Al2NP [No. 115] | DFT-PBEsol | arithmetic mean of the Voigt and Reuss shear moduli 58.61 GPa | Young's modulus (Voigt–Reuss–Hill average) 151.9 GPa | elastic stiffness c11 195.3 GPa | elastic stiffness c12 80.05 GPa | elastic stiffness c13 102.4 GPa | elastic stiffness c33 158.9 GPa
magnesium phosphide (MgP) [No. 187] | DFT-HSE06 | computed bandgap energy 0.00 eV
PbCd2SSe2 [No. 156] | DFT-PBEsol (remark: doubtful: the gap is so narrow that the bands may be crossed or inverted) | computed direct gap E_g,dir 0.805 eV
intermetallic YAg5 [No. 216] | r²SCAN-L | cell volume per atom 19.8 Å^3/atom